Simulation summary

We ran transition-state theory on HSE06-D3(BJ)//r2SCAN+rVV10 with a ωB97M-V cluster correction on the etch step (*O)SiF3 + FNO(g) → *ONO + SiF4(g) (FNO breaking the last Si-O back bond; once the site has reacted with 2 HF) on amorphous SiO2 with 4.1 F per nm² (at the Si that starts bonded to F at 1.56, F at 1.57, F at 1.57 and O at 1.60 Å, whose 1.60 Å bond breaks, 1.45 nm² cell) (remark: r2SCAN+rVV10 missed its lab check on barriers; a lower path may exist; one patch of a glass that a learned potential made; one site of one small amorphous model; the products lie above the transition state; the surface is metastable, as it has a lower form) and found that its log base 10 of the number of barrier crossings per second per open site from the gas at 25 °C and 1 Torr is -6.4, its log base 10 of the number of barrier crossings per second per open site from the gas at 250 °C and 1 Torr is -3.6, its log base 10 of the number of barrier crossings per second per open site from the gas at 600 °C and 1 Torr is -1.8, its log10(k/s⁻¹) for barrier crossing from the adsorbed state at 25 °C is -0.9, its log10(k/s⁻¹) for barrier crossing from the adsorbed state at 250 °C is 3.9 and its log10(k/s⁻¹) for barrier crossing from the adsorbed state at 600 °C is 6.5.